DFT results

- C12H9ClN4O3 (space group Cc): r2SCAN+rVV10 hole effective mass along the a axis 1.6 m₀